Calculated properties

| Formula | Space group | Functional | Remark | K/G | Compressional wave velocity [km/s] | vt [km/s] | Average sound speed v_avg [km/s] | Debye temperature (ΘD) [K] | Minimum phonon thermal conductivity [W/mK] |
|---|---|---|---|---|---|---|---|---|---|
| La4Fe3Al16 | P4/mmm | r2SCAN | metallic, and in good metals electrons carry most of the heat | 1.26 | 6.06 | 3.76 | 4.15 | 459 | 1.0 |